Simulation summary

| Crystal | Space group | Case | Method | Remark | Result |
|---|---|---|---|---|---|
| FeSbO4 | Cmmm, No. 65 | - | PBEsol | doubtful: it relaxed to a cell whose proportions differ from the given one's by over 8% | average DOS within approximately ±0.4 eV of the Fermi level 0.390 states/eV per atom; spin polarization P close to the Fermi level -45.94 %; maximum zone-centre phonon frequency ω_max of the modelled cell 668.8 cm^-1; maximum atom-resolved spin moment 3.633 μB |
| RuSn2 | I4/mcm, No. 140 | - | r2SCAN | - | average DOS within approximately ±0.4 eV of the Fermi level 0.628 states/eV per atom |
| ordered Sr2.5Ca0.5MgAg2 | I4/mmm, No. 139 | in the unit cell of BaSr5Mg2Ag4 | HISS | - | average DOS within approximately ±0.4 eV of the Fermi level 0.689 states/eV per atom |
| Ag2In3Sn | Fmm2 | - | HSE06 | - | average DOS within approximately ±0.4 eV of the Fermi level 0.336 states/eV per atom |
| Sn5Ge4Si3 | Cm, No. 8 | - | r2SCAN | - | average DOS within approximately ±0.4 eV of the Fermi level 0.121 states/eV per atom |
| Ge5C | P-6m2 | - | PBEsol | - | average DOS within approximately ±0.4 eV of the Fermi level 0.176 states/eV per atom |
| ordered Hf0.5Zr0.5Ge | Pm, No. 6 | - | PBEsol | - | average DOS within approximately ±0.4 eV of the Fermi level 0.357 states/eV per atom; maximum zone-centre phonon frequency ω_max of the modelled cell 270.7 cm^-1; formation energy referenced to the Cmcm phases of ZrGe and HfGe 0.322 meV atom⁻¹ |
| In3BiTe2 | C2/m, No. 12 | - | PBEsol | - | average DOS within approximately ±0.4 eV of the Fermi level 0.377 states/eV per atom; maximum zone-centre phonon frequency ω_max of the modelled cell 119.1 cm^-1 |
| ScTiB4 | P6/mmm, No. 191 | m/n superlattice, m = 1, n = 1 | sX-LDA | - | average DOS within approximately ±0.4 eV of the Fermi level 0.211 states/eV per atom |
| MgScAg4 | F-43m, No. 216 | - | r2SCAN-L | - | average DOS within approximately ±0.4 eV of the Fermi level 0.537 states/eV per atom |
| CsCl-type RuAl | - | - | LDA | - | average DOS within approximately ±0.4 eV of the Fermi level 0.753 states/eV per atom |
| TaRh | P21/m | - | HSE06 | - | average DOS within approximately ±0.4 eV of the Fermi level 0.533 states/eV per atom |
| Mo3AsP2 | R32, No. 155 | - | LDA | - | average DOS within approximately ±0.4 eV of the Fermi level 0.419 states/eV per atom; formation energy referenced to the P-6m2 phases of MoP and MoAs 18.02 meV atom⁻¹ |
| Mn5Fe3N2 | I4/mmm, No. 139 | - | r2SCAN | - | average DOS within approximately ±0.4 eV of the Fermi level 0.479 states/eV per atom; spin polarization P close to the Fermi level -21.62 %; maximum zone-centre phonon frequency ω_max of the modelled cell 645.3 cm^-1; maximum atom-resolved spin moment 3.130 μB; formation energy referenced to the Pm-3m phases of Mn4N and Fe4N -82.17 meV atom⁻¹ |
| Ta4Pt | Fmmm, No. 69 | - | LDA | - | average DOS within approximately ±0.4 eV of the Fermi level 1.008 states/eV per atom |
| SnGe8Pb3 | Pmm2, No. 25 | 1.5 GPa | LDA | - | average DOS within approximately ±0.4 eV of the Fermi level 0.169 states/eV per atom |